Simulation summary

According to HSE06, Si on the Hf site neighboring a Ti-on-Hf substitution (Si_{Hf}–Ti_{Hf}) in hafnon (hafnium(IV) silicate) (charge -1, spin 1/2, about Cs symmetry, nucleus: Si with 4 O at 1.63 to 1.65 Å, 3.12 Å from the atom with the most spin) (remark: the isotropic part lacks core polarization) has a ²⁹Si HFC A_xx (principal value of smallest magnitude) of -4.78 MHz, a ²⁹Si principal hyperfine coupling constant (intermediate in magnitude) of -5.21 MHz and a ²⁹Si principal hyperfine coupling constant of largest magnitude of -6.86 MHz.
At the r2SCAN+rVV10 level, lanthanum-doped wurtzite Zn₀.₆₇Mg₀.₃₃O (4.17% of the cation sites) with 2.08% compensating cation vacancies (σ = 0, single SQS configuration, Zn₂₉Mg₁₆La₂O₄₈) (remark: this method missed its lab check) shows a high-frequency dielectric constant perpendicular to the c axis of 3.67 and an ε_∞,∥ of 3.73.